When a perovskite CaTiO3 supercell of 8 formula units with 1 Ti replaced by Mg and another 2 by Nb (lowest arrangement found, stress-free, space group P1) is calculated with r2SCAN+rVV10 (remark: not checked against measurements), the avg. bond distance for Ca is 2.455 angstrom, the minimum bond length around Ca is 2.284 angstrom, the Ca-site ECoN is 7.3, the maximum displacement of calcium atoms from their ideal sites is 0.32 angstrom, the avg. bond distance for Ti is 1.955 angstrom and the minimum bond length around Ti is 1.848 angstrom.